DFT results

Al vacancy near the interface of a SiO₂ layer on the polar faces of Al₀.₂₅Ga₀.₇₅N, d = 3.1 Å from interface 1 on the Al₀.₂₅Ga₀.₇₅N side, metal-polar Al₀.₂₅Ga₀.₇₅N (0001) contacting SiO₂, 4×N coordination by TASK (remark: one site in one model; the defect moves or rebonds away from this site; not converged with the cell's size; the same calculation in HSE06 missed its lab check) -> ε(+3/0) − E_VBM, Al₀.₂₅Ga₀.₇₅N 0.36 eV